r2SCAN+rVV10 predicts that Cl<sub>6</sub>PtS<sub>2</sub> (P-1, no. 2) (at 2 GPa) (remark: doubtful) has an orientationally averaged effective hole mass (harmonic average) of 2.159 m_e.